Computed values

BaSi4O9 [P-6c2], Co substituting for Si (6-fold site), 1 in 8
functional: DFT (PBEsol)
remark: doubtful
ΔE_sub: 6.69 eV

AlInSrTe₄, (100) film, about 12 Å thick (on the ordered crystal's own axes), with S for the outermost Te
functional: HISS
ionization potential (IP): 6.06 eV

W2RuAl5 [P4/mmm]
functional: r2SCAN+SOC
density of states within about 0.4 eV of the Fermi energy: 0.529 states/eV per atom

AlAg₂ [#10]
functional: r2SCAN meta-GGA
density of states within about 0.4 eV of the Fermi energy: 0.226 states/eV per atom